K6Co3Cl14 (P1) / r²SCAN+U+rVV10 / width of the fully spin-polarized energy window below the VBM: 0.28 eV / opposite-spin conduction band edge above the CBM: 3.27 eV
HgCrF6 (P-1) / r²SCAN+U / width of the fully spin-polarized energy window below the VBM: 0.82 eV / opposite-spin conduction band edge above the CBM: 1.37 eV
LaCu2PuO2S2 (P4mm) / r2SCAN meta-GGA / width of the fully spin-polarized energy window below the VBM: 0.98 eV / opposite-spin conduction band edge above the CBM: 0.78 eV
Mn2FeO4 (C2/c) / r²SCAN+U / width of the fully spin-polarized energy window below the VBM: 0.97 eV / opposite-spin conduction band edge above the CBM: 1.74 eV
Tl2CrNp2S6 (C2/m) / r²SCAN+rVV10 / width of the fully spin-polarized energy window below the VBM: 1.04 eV / opposite-spin conduction band edge above the CBM: 0.81 eV
Pb2UCl8 (C2/m) / r²SCAN+rVV10 / width of the fully spin-polarized energy window below the VBM: 1.58 eV / opposite-spin conduction band edge above the CBM: 0.73 eV
CsEu2F7 (C2/m) / r2SCAN meta-GGA / width of the fully spin-polarized energy window below the VBM: 1.49 eV / opposite-spin conduction band edge above the CBM: 3.77 eV
Sr2TcH6 (Fm-3m) / r2SCAN meta-GGA / width of the fully spin-polarized energy window below the VBM: 0.40 eV / opposite-spin conduction band edge above the CBM: 1.57 eV